First-principles data

crystal	case	theory	remark	Pt 4f7/2 core-level binding energy relative to E_F (calibrated against one experimental peak) [eV]	XPS chemical shift of Pt 4f7/2 from the substrate component [eV]
bare Pt(111) surface	surface Pt atom (bonded to 9 Pt, and to Si of the adsorbate; 0.2 Å above the adsorbate-free surface's top heavy atom) beside reacted SiMe3Cl (split into C3H9Si (on Pt) and Cl (on Pt)), areal coverage of 0.94 per square nanometer	RPBE ΔSCF on r2SCAN+rVV10 geometries	its lab check passed, but had no case like this; other products may be lower	71.36	0.29